1. In4GaAlP6 (Cm): DFT (LDA) theoretical band gap 1.1 eV
2. SrHfPt2 (Amm2): DFT-PBE theoretical band gap 0.0 eV
3. rutile ruthenium dioxide, at a pressure of 6 GPa: DFT (LDA) theoretical band gap 0.0 eV [experiment: RuO2 (rutile, P42/mnm) at ambient pressure: band gap 0 eV (metallic, no gap)]
4. Y5ScTa2O14 (C2/m): DFT-PBE theoretical band gap 3.5 eV
5. RuNiSi4 (R-3m), at 2 GPa: vdW-DF-cx theoretical band gap 0.0 eV
6. PbI2 (Cmce): LAK theoretical band gap 2.8 eV [experiment: PbI2 (hexagonal, P-3m1): band gap 2.3 eV (300 K, direct)]
7. Ca2Mn2N (P4/mmm): r2SCAN+rVV10 theoretical band gap 0.0 eV
8. ordered In0.5Ga0.5As (Cm): DFT-HSE06 theoretical band gap 0.4 eV [experiment: In0.5Ga0.5As (alloy, F-43m): band gap 0.75 eV]
9. VZn3 (Pm-3m): DFT-PBEsol theoretical band gap 0.0 eV
10. ordered W0.5Mo0.5O3 (P4mm), under biaxial strain of +1% in the (001) plane: HSE06@PBE theoretical band gap 1.8 eV
11. Sr2TiSnO6 (P4/mmm): B3LYP theoretical band gap 4.8 eV
12. Sc2Sb4Te9, atomically thin sheet: DFT-r2SCAN theoretical band gap 1.0 eV
13. Fe3Co (P4/mmm): vdW-DF-C09 theoretical band gap 0.0 eV
14. RbAuSe (Cmcm), under biaxial strain of +1.5% in the (001) plane: GW (G₀W₀@PBE) theoretical band gap 2.9 eV
15. PbSi5C6 (P3m1): HSE06@PBE theoretical band gap 0.9 eV
16. AlCu (P-6m2), -2% uniaxial strain along [1-100]: AM05 theoretical band gap 0.0 eV [experiment: unstrained AlCu (C2/m): band gap 0 eV (metallic, no gap)]
17. Sc2Al2C2Sn (R3m): DFT-PBEsol theoretical band gap 0.0 eV
18. Rb3CsCl3I (Pm-3m), -1% uniaxial strain along [110]: HSE06@PBE theoretical band gap 5.4 eV
19. FePt (Pm-3m), on the lattice of FeCo: DFT-r2SCAN theoretical band gap 0.0 eV [experiment: unstrained FePt (P4/mmm): band gap 0 eV (metallic, no gap)]
20. scheelite-type samarium arsenate, -3.6% uniaxial deformation along [100]: HSE03 theoretical band gap 3.8 eV
21. TiPBr (P-6m2), under biaxial strain of -0.75% in the (0001) plane: PBE0 (remark: doubtful: the step to a band edge, which was taken from another method's bands, may not hold here) theoretical band gap 1.5 eV
22. InAl2Sb2As (P3m1): PBEsol0 theoretical band gap 1.6 eV
23. PtCo2Si3 (P4/mmm): DFT (LDA) theoretical band gap 0.0 eV
24. Ba2AgSb (Fm-3m), under biaxial strain of +1% in the (110) plane: HSE06@PBE theoretical band gap 0.5 eV